AlInCu2O4 (P2/m, No. 10) | GW (G₀W₀@PBEsol) | computed smallest direct gap 2.369 eV